DFT results

DD-RSH-CAM predicts that a Bi_Si center in 3C-silicon carbide has a distance from the Bi atom to its nearest neighbour, C (charge +1) of 2.12 Å and a displacement of the Bi atom from the lattice site (charge +1) of 0.00 Å.